Task: estimate the rSCAN result for rocksalt InAs.
Answer: N(E) within ~0.2 eV of EF 0.536 states/eV per atom and mean Fermi velocity ⟨vF⟩ 8.021 10⁵ m/s

Task: estimate the DFT-LDA result for Li₂AgSb in Fm-3m.
Answer: N(E) within ~0.2 eV of EF 0.286 states/eV per atom and mean Fermi velocity ⟨vF⟩ 6.795 10⁵ m/s

Task: estimate the rev-vdW-DF2 result for CoPt₂NiSi₄ in Pm.
Answer: N(E) within ~0.2 eV of EF 0.301 states/eV per atom

Task: estimate the PBE+D3(BJ) result for Bi in Im-3m.
Answer: N(E) within ~0.2 eV of EF 0.643 states/eV per atom, mean Fermi velocity ⟨vF⟩ 13.74 10⁵ m/s and relative energy vs. the R-3m polymorph 71.26 meV per atom

Q: What does DFT (PBEsol) give for GaN in P-6m2 (pressure: 10 GPa)?
A: The N(E) within ~0.2 eV of EF is 0.249 states/eV per atom, the mean Fermi velocity ⟨vF⟩ is 4.947 10⁵ m/s and the enthalpy difference with respect to the P63/mmc structure is 620.6 meV per atom.

Q: What does SCAN give for CaPd2Ge2 in I4/mmm (-1.5% biaxial strain in the (001) plane)?
A: The N(E) within ~0.2 eV of EF is 0.505 states/eV per atom.

Experimentally, Ba (Im-3m) has a shear modulus of 5 GPa, a Young's modulus of 13 GPa (bcc), a C11 of 12.6 GPa (single crystal) and a C12 of 8 GPa (single crystal).
Q: What does optB88-vdW give for Ba-I?
A: The N(E) within ~0.2 eV of EF is 1.245 states/eV per atom, the mean Fermi velocity ⟨vF⟩ is 3.988 10⁵ m/s, the Hill shear modulus is 6.11 GPa, the isotropic Young's modulus in the Voigt–Reuss–Hill (VRH) scheme is 15.03 GPa, the elastic constant C11 is 12.70 GPa and the elastic constant C12 is 7.56 GPa.

Q: What does DFT (PBEsol) give for FePd₃Cu₃Al in P-4m2 ((001) in-plane biaxial strain of +2.4%, no out-of-plane cell relaxation)?
A: The N(E) within ~0.2 eV of EF is 0.668 states/eV per atom, the spin polarization P close to the Fermi level is -63.08 %, the maximum spin magnetic moment on a single atom is 3.147 Bohr magnetons and the mean in-plane stress σ∥ (positive = tensile) is 8.038 GPa.

Q: What does GFN1-xTB (tight binding) give for SiGe2C in P-4m2 (+0.5% uniaxial strain along [100])?
A: The N(E) within ~0.2 eV of EF is 0.091 states/eV per atom, the ΔE vs. the undeformed cell is 0.146 meV per atom and the axial stress under uniaxial loading (tensile positive) is 0.565 GPa.

Q: What does DFT (PBEsol) give for TiMoAl in P3m1 (same cell size and shape as TiCoAl)?
A: The N(E) within ~0.2 eV of EF is 1.095 states/eV per atom and the mean Fermi velocity ⟨vF⟩ is 2.296 10⁵ m/s.

Task: estimate the DFT (PBE) result for Pb₂GeSi₅ in Cm (uniaxial [010] strain of -3%).
Answer: N(E) within ~0.2 eV of EF 0.094 states/eV per atom

Task: estimate the r2SCAN meta-GGA result for a freestanding sheet of LuLaTe₆ (remark: doubtful).
Answer: N(E) within ~0.2 eV of EF 0.209 states/eV per atom

Task: estimate the DFT (PBE) result for TiCoIrAl in Pmmm (-2% (010) biaxial strain).
Answer: N(E) within ~0.2 eV of EF 0.656 states/eV per atom, mean Fermi velocity ⟨vF⟩ 3.215 10⁵ m/s and mean in-plane stress σ∥ (positive = tensile) -7.396 GPa

Q: What does r2SCAN meta-GGA give for ZrMo2IrSi4 in Pm?
A: The N(E) within ~0.2 eV of EF is 0.496 states/eV per atom, the spin polarization P close to the Fermi level is -12.15 % and the maximum spin magnetic moment on a single atom is 0.562 Bohr magnetons.

Task: estimate the DFT (PBE) result for Heusler Ni2MnSb in Fm-3m.
Answer: N(E) within ~0.2 eV of EF 0.584 states/eV per atom, mean Fermi velocity ⟨vF⟩ 4.331 10⁵ m/s, spin polarization P close to the Fermi level -11.56 % and maximum spin magnetic moment on a single atom 3.557 Bohr magnetons

Task: estimate the r2SCAN meta-GGA result for Hf2RuNiSi2 in R-3m (at 6 GPa).
Answer: N(E) within ~0.2 eV of EF 0.223 states/eV per atom